compound, symmetry, system, method, remark, result
Cu3Sn, "Pmmn, #59", "Strukturbericht D0_a, b < c < a setting, stretched along [100] under uniaxial stress", PBEsol, -, true stress at 10.6% tensile strain 6.05 GPa; true stress at 11.2% tensile strain 5.82 GPa; true stress at 12.5% tensile strain 5.55 GPa
H-capped InP(001)-2×2, -, "neutral O atom on P's site, one H per dimer, 1.39 nm² cell", r2SCAN+rVV10, this method missed its lab check; a structure isn't fully relaxed, segregation energy from the ninth atomic layer to the top atomic layer (a threefold site next to one anion) (negative if favourable) -0.41 eV
amorphous In-Ga-O with In:Ga = 1:5, -, "O atom (bonded to 3 Ga; 2.42 Å from the defect) (the lower in coupling of 2 such) at an O vacancy with two H 4.2 and 7.2 Å away (charge +2; as one H on metal and a hydroxyl; the missing O was bonded to 3 Ga; the metals nearest to the vacant site are Ga at 1.9 Å, Ga at 2.2 Å, Ga at 2.3 Å, Ga at 3.0 Å and Ga at 3.0 Å)", LAK on r2SCAN geometries, such values missed their lab check; a learned potential made the glass, ¹⁷O C_Q 5.06 MHz
titanium monoaluminide (TiAl), "P4/mmm, #123", "L1_0 structure, equibiaxial tension in the (001) plane, stress-free along the normal", r2SCAN, "run without spin, though a magnetic state lies lower at the highest stress; past the first instability in r2SCAN", "normal stress σ along the in-plane [100] direction at the highest point of the stress-strain curve (σ > 0 in tension) 9.12 GPa; normal stress σ acting in the plane at 90° to [100], at the highest point of the stress-strain curve (σ > 0 in tension) 9.12 GPa; shortest interatomic distance d(Ti–Ti) at the highest stress for pairs that were neighbours before straining 3.04 Å; longest Ti–Ti bond length at peak stress (bonds as defined in the unstrained crystal) 3.04 Å; shortest interatomic distance d(Al–Al) at the highest stress for pairs that were neighbours before straining 3.04 Å; longest Al–Al bond length at peak stress (bonds as defined in the unstrained crystal) 3.04 Å"
a-SiO2 slab carrying 1.4 free OH per nm² of surface, -, "etch step (*O)3Si(OH) + HF(g) + NH3(g) → (*O)3SiF + H2O(g) + NH3(g) (HF replacing OH, with NH3 as the proton's relay), Si site, reactant r(Si-O) = 1.62, 1.63, 1.65, 1.66 Å, rupture of the 1.62 Å bond, A_cell = 1.45 nm²", r2SCAN+rVV10, "this method missed its lab check on barriers; a lower path may exist; one patch of a glass that a learned potential made; one site of one small amorphous model; the surface is metastable, as it has a lower form", "activation energy from the adsorbed state 0.65 eV; transition-state energy minus the sum of the isolated reactant energies -0.86 eV; reverse activation energy from an intermediate 0.51 eV; overall reaction barrier, taken as the greatest climb from any state to a later one on the energy profile including desorption 1.12 eV"
surface step NbF5* + Si* → NbF4* + SiF* on the Si-terminated NbSi2(10-12) surface carrying 13.7 preadsorbed Si per nm², -, periodic surface cell of 1.53 square nanometres, harmonic transition-state theory on r2SCAN+rVV10//rev-vdW-DF2, "the same calculation in rev-vdW-DF2 missed its lab check on clean surfaces' barriers; a ligand has nearly left the adsorbed molecule; the surface itself rearranges; the layer has a lower arrangement that the search missed; may be too fast, as any rise to the separated fragments isn't counted", "common logarithm of the rate constant of the forward reaction in s⁻¹ per site, at 200 °C and unit coverages 4.7; common logarithm of the rate constant of the forward reaction in s⁻¹ per site, at 300 °C and unit coverages 6.1; common logarithm of the rate constant of the forward reaction in s⁻¹ per site, at 400 °C and unit coverages 7.2"
m-hafnium(IV) oxide, -, "Sn_Hf-S_O complex, charge -1, spin 1/2, on the O site with 3 Hf at a mean 2.08 Å, about C1 symmetry, nucleus: O with 3 Hf at 2.14 to 2.22 Å, 1 Sn at 2.20 Å and 1 O at 2.46 Å, 2.2 Å from the atom with the most spin", HSE06, this charge is never the stable one, p contribution to the site's PAW-sphere spin magnetisation 0.063 electrons
amorphous In-Ga-Zn-O (In:Ga:Zn = 2:1:2), -, "Zn atom (bonded to 4 O and 1 H; to 4 O without the defect; 2.12 Å from the defect) at an O vacancy with one H 2.1 Å away (charge -1; as H on metal; the missing O was bonded to 3 In and 1 Zn; the metals nearest to the vacant site are Zn at 1.7 Å, In at 1.7 Å, In at 2.1 Å, In at 2.6 Å and Zn at 3.6 Å)", LAK on r2SCAN geometries, "such values missed their lab check; a learned potential made the glass; it may ionize in a larger cell; metals trap two of the electrons, and in HSE06 such forms are almost never as stable as charge +1", electric quadrupole interaction constant C_Q(⁶⁷Zn) 19.1 MHz
amorphous SiO_x (x = 1.5) in a supercell of composition Si44O66, -, "one N2 molecule, at one cell's bottleneck, in a ring of 7 Si and 7 O atoms, centred 2.27 Å from the nearest atom of the undisturbed glass, closest contact N to O 2.54 Å", r2SCAN+rVV10, "the glass is a bond-switching model; the top is approximate, as no saddle converged", "hop distance over the barrier 6.1 Å; max net atomic shift over the hop (glass atoms only) 0.2 Å; single-jump Ea from the less stable side (coarser settings) 0.85 eV; diffusion barrier of that individual hop from its more stable site, with coarser settings 1.06 eV"
hafnium zirconate (HfZrO4), "Pc, #7", "Y_Hf-F_O complex, polar orthorhombic phase, Hf and Zr in alternate (001) planes, charge -1, spin 1/2, on the O site with 1 Hf and 2 Zr at a mean 2.11 Å, about C1 symmetry, nucleus: Zr with 6 O at 2.11 to 2.39 Å and 1 F at 2.18 Å, with the most spin", DD-PBE0 on HSE06 geometries, "hardly checked against measurements for such a metal; this charge is never the stable one; much of the isotropic part may be the PAW potential's error; the isotropic part is numerically unsure by about 3 MHz; the orbital term is left out, and may be large; the isotropic part lacks core polarization", ⁹¹Zr Fermi contact term A_iso 76.9 MHz
hafnon (hafnium(IV) silicate), -, "v_Hf-Ti_Hf complex, charge -2, atom: Ti with 7 O at 1.83 to 2.16 Å, part of the defect", r2SCAN, -, ground-state q_Bader(Ti) 2.37 e
wet-chemical Ge-Si bond oxidation in SiGe (Ge(SiH3)3-SiH3 cluster) by aqueous H2O2 containing HF, -, "microsolvated by 3 additional waters, 1 M etchant with its components preassociated, oxidation via a stepwise route", PBE0-D3(BJ)/SMD//B3LYP-D4, "this method missed its lab check; in ωB97M-V/SMD it lies below a neighboring minimum, so is no barrier from that side", free energy of activation from the separated reactants to the first transition state at 25 °C (Si–O bond formation with 2 hydrogen transfers) 91.4 kJ mol⁻¹
one Cl atom replacing one O atom in amorphous In-Ga-Zn oxide (In:Ga:Zn atomic ratio 2:3:1), -, "O site with bonds of 1.86 Å to Ga, 2.05 Å to Zn, and 2.10 and 2.30 Å to In before substitution", HISS, a learned potential made the glass; not checked against measurements; one site in one model, "Fermi level, counted upwards from the conduction band minimum, at which the ion takes two electrons and parts into a neutral O vacancy and a distant ion (charge +1) 0.03 eV"
"hydroxylated bixbyite In2O3(111), with 3.4 bridging OH per nm²", -, "surface In atom (bonded to 4 O, and to Cl of the adsorbate; 1.6 Å below the adsorbate-free surface's top heavy atom) beside reacted HfCl4 (split into Cl3Hf (on In and O) and Cl (on In)), coverage 0.56 per nm²", r2SCAN ΔSCF on r2SCAN+rVV10 geometries, "its lab check passed, but had no case like this; other products may be lower", binding energy offset of the indium 3d5/2 photoemission peak from the substrate's own peak 0.55 eV; initial-state term of ΔEB(In 3d5/2) relative to the substrate line 0.51 eV; final-state term of ΔEB(In 3d5/2) relative to the substrate peak 0.04 eV
β-Si3N4(0001) with 6.0 Si-H and 6.0 NH per nm², -, "etch step (*N)2(*NH)SiH + HCl(g) → (*N)2(*NH)SiCl + H2(g) (HCl replacing H), 1.50 nm² cell", r2SCAN+rVV10, -, slab HOMO energy vs. vacuum before the reaction step -5.15 eV; E_LUMO − E_vac of the slab before reaction -0.63 eV; dipole change Δμ per cell along the outward surface normal (TS minus starting surface) -0.56 e Å
"elementary step SiCl3OCH(CH2N(CH3)2)(CH3)* → SiCl3* + dmap* on Ni/Si-terminated NiSi(010), axis setting b < a < c", -, dmap: 1-dimethylamino-2-propoxide, optB88-vdW//rev-vdW-DF2, not checked against measurements; the surface itself rearranges, reaction energy with each species adsorbed separately -0.91 eV
polar orthorhombic Hf0.5Zr0.5O2 (space group Pca2_1) with 12.5% of the cations replaced by Sc and 6.25% by W, -, "zero stress, single Hf13Zr13Sc4W2O64 SQS, lowest-energy unconstrained switching path found, 32 f.u. reversed", r2SCAN+rVV10, not checked against measurements, barrier height for polarization switching 28.4 meV per formula unit
diamond cubic Si, Fd-3m, "In on Si's site next to Zn on Si's site, net spin 1 μB at charge 0 and 0 μB at charge -1", r2SCAN, depends on the cell's size; such energies were too low in their lab check, "vertical transition energy for radiative electron capture, initial charge state 0 0.58 eV; vertical defect-to-conduction-band transition energy, initial charge -1 0.62 eV; photon energy of vertical emission on hole capture at charge -1, if radiative 0.16 eV; vertical absorption energy for exciting a valence band electron to the defect at charge 0 0.19 eV"
clean wurtzite ZnO(10-10), -, "surface O atom (bonded to 2 Zn, and to Si of the adsorbate; 0.2 Å above the adsorbate-free surface's top heavy atom) beside the adsorbed product of the step Si2Cl6 → SiCl3* + SiCl3* (SiCl3 = trichlorosilyl), adsorbate coverage of 0.75 per nm²", PBEsol ΔSCF on r2SCAN+rVV10 geometries, "its lab check passed, but had no case like this; the product may have lower forms", "O 1s BE (vs. E_vac of the adsorbate-free surface, one-point calibration to experiment) 536.81 eV; binding energy offset of the oxygen 1s photoemission peak from the substrate's own peak 1.20 eV"
diffusion of the Si vacancy along the coincidence interface of Si-terminated CoSi2(111) with Ti(0001), -, "7:12 surface cells in registry, relative rotation 10.9°, titanium strained by -2.2% and -2.2%", PBEsol, "the same calculation in r2SCAN missed its lab check; an idealized interface; metastable, as the host can rebuild around the defect; not relaxed in its magnetic state; the interface was relaxed in a higher electronic state", segregation energy referenced to the identical defect in bulk CoSi2 (negative values favor segregation) -0.66 eV
N on O's site in amorphous In-Ga-Zn oxide (In:Ga:Zn = 4:1:1), -, mean over 4 sites with 3 In around the replaced O, HSE06, "a learned potential made the glass; not checked against measurements, and a related check on crystals missed; a single hole may be bound too weakly", effective U of the defect 0.29 eV
monoclinic (P21/c) HfO2 where Gd occupies 12.5% of the cation sites and F occupies 6.25% of the anion sites, -, "fully relaxed, single Hf28Gd4O60F4 SQS", r2SCAN, not checked against measurements, mean electronic dielectric constant 4.37
the aqueous cleavage of the Ga-P bond of Ga(OH)2(H2O)-PH2 (a cluster model of GaP) by H3PO4, -, "4 further explicit waters, etchant at 1 mol/L, a path on which the metal first binds the new group", ωB97M-V/C-PCM//B3LYP-D4, "this method missed its lab check; the change with temperature is unreliable; the metal has fewer neighbors than in many solids, so may react far more easily than its film; the metal may hold too few waters; ωB97M-V's barriers on metals are below measured ones", "log₁₀(k_TST/s⁻¹) per bond (80 °C, [etchant] = 1 M) 2.5; log₁₀(k_TST/s⁻¹) per bond (160 °C, [etchant] = 1 M) 4.4"
SiGe (F-43m) with Mg on 1.56% of the Ge sites (3.7×10²⁰ cm⁻³), -, "ordered alloy, periodic array of neutral dopants, at the undoped r2SCAN lattice, no spin-orbit coupling", TASK on r2SCAN geometries, not checked against measurements; its carriers are neither clearly free nor bound; the valence band edge is ill-defined, doping-induced shift of the lowest level of the split valence band edge (minority spin) -0.281 eV; host VBM character of the lowest VBM-derived minority-spin level 42 %; doping-induced shift of the second-lowest level of the split valence band edge (minority spin) 0.323 eV; minority-spin spectral weight carried by the second-lowest level arising from the splitting of the valence band maximum (VBM) 56 %